crystal	symmetry	case	theory	remark	result
an N vacancy near the interface of Si3N4 on the polar faces of Al0.25Ga0.75N	-	3.9 Å into the Al0.25Ga0.75N from interface 1, the metal face, (0001), of Al0.25Ga0.75N against Si3N4, total charge +2, reaction: H in the N vacancy → the vacancy + H on a nearby anion	HISS	one path at one site in one model; the products have a lower arrangement; not checked against measurements	reverse activation energy 0.98 eV; reaction energy (negative = exothermic) 1.57 eV
Al3Ru2	I4/mmm	interstitial aluminum	RPBE + defect scattering theory	not checked against measurements; may not be converged with the cell's size; a host atom left its site as it relaxed	Tr(Δρ0)/(3c) (c → 0) 25.7 μΩ cm per at.%
native-oxide model for ruthenium consisting of a disordered RuO2 layer on Ru(0001) with 3.8 OH per square nanometre	-	reaction HfCl4 → HfCl3* + Cl* at a full inhibitor layer of (dimethylamino)trimethylsilane (bound by SiMe3(NMe2) + H* → SiC3H9* + C2H7N; 2.5 per nm²), less one molecule per cell,, supercell area 1.57 nm², p_gas = 10 Pa	transition-state theory on r²SCAN+rVV10	not checked against measurements; one patch of a glass that a learned potential made; the product can fall back, so it assumes a further step that takes 1 s; with estimated vibrations	log10 of the net rate per site in s⁻¹ at 150 °C, for this reaction in the absence of competing ones -5.6; log10 of the net rate per site in s⁻¹ at 250 °C, for this reaction in the absence of competing ones -4.1; log10 of the net rate per site in s⁻¹ at 350 °C, for this reaction in the absence of competing ones -3.4
R3m InGaZnO4 with 25% of the In atoms replaced by Ta (3.1×10²¹ cm⁻³)	-	crystalline, Ga and Zn in distinct layers, ordered neutral dopants, lattice constants fixed at pristine r2SCAN values, SOC neglected	HSE06 on r²SCAN geometries	not checked against measurements	penetration of the Fermi level into the conduction band of the impurity-free host with as many electrons in a uniform positive background 2.116 eV
gaseous EtOH	-	name: ethanol	binary-encounter-Bethe (BEB) theory on Hartree-Fock orbitals with an ωB97M-V threshold	not checked against measurements	E(σ_max) for electron-impact ionization 83 eV
bcc Ta(110) / bcc Mo(110) junction	-	listed bottom to top, strain ≤ 2.4%, close-packed rows parallel	PBEsol + spin-orbit coupling + Landauer transport	the same calculation in r2SCAN missed its lab check; an idealized interface	AR 0.677 fΩ m²; average reflection probability R for electrons incident from the lower Ta side 59.7 %; mean reflection coefficient for electrons arriving from the top Mo layer 37.3 %; specific Landauer conductance (per unit area) 0.7156 ×10¹⁵ S/m²
ZrF4(100) in the β phase	-	reaction Zr* + 4 F* + C2H6(g) → Zr vacancy + ZrF3(C2H5)(g) + HF(g) at a top Zr atom (originally bonded to 6 F), cell area 1.54 nm²	RPBE//r²SCAN+rVV10	r2SCAN+rVV10 missed its lab check on which materials etch	overall reaction energy, normalized per atom removed 3.07 eV
gaseous W(C11H14)(CO)3 (C11H14 has SMILES CC1Cc2ccccc2C1C)	-	from the crystal with space group P212121, 4 formula units per primitive cell, hypothetical packing copied from the Cr analogue	rev-vdW-DF2	-	total dipole moment μ_tot 7.24 D; mean W–C bond distance 2.229 Å
parallel-stacked bilayer SnS2 (AbC AbC)	-	site order: bottom to top, uppercase = anion	rev-vdW-DF2	not checked against measurements	interlayer shear frequency ωS in the rigid-layer model 21.4 cm-1; LB mode frequency (rigid-layer approximation) 31.9 cm-1
Mg_Al at the 180° (10-10) domain wall in wurtzite AlN	-	zigzag inversion domain boundary IDB*, -2% biaxial strain in the basal plane, charge state -1, one defect per 92 Å² of wall area, wall kept planar as it moves	HSE06 on r²SCAN+rVV10 geometries	not checked against measurements; uncorrected for its images' field, which can attract the wall	barrier to the wall stepping through the defect in the more favourable direction 3.703 eV; ΔE‡ of the domain-wall step through the defect, harder direction 3.900 eV; maximum cumulative energy rise as the domain wall passes the defect, easier direction 3.899 eV; overall energy barrier for the domain wall to pass the defect, harder direction 3.903 eV
amorphous Ga-Zn oxide (Ga:Zn = 1:2)	-	O atom (bonded to 1 Ga and 2 Zn; to 2 Ga and 2 Zn without the defect; 2.70 Å from the defect) at an O vacancy holding two H (charge 0; as two H on metals; the missing O was bonded to 2 Ga and 1 Zn; nearest metals Ga at 1.8 Å, Zn at 2.0 Å, Zn at 2.5 Å, Zn at 2.6 Å and Zn at 3.5 Å)	r2SCAN	not checked against measurements; a learned potential made the glass; includes a lasting rearrangement of the glass; with the core hole its sign may differ	initial-state O 1s core-level binding energy shift relative to the O average in the defect-free film -0.56 eV; initial-state contribution to the O 1s binding energy shift, referenced to the same atom with no defect present -0.57 eV
L12 Ru3Nb	-	r²SCAN geometry	LAK	-	Fermi velocity averaged over the Fermi surface 6.49 ×10⁵ m/s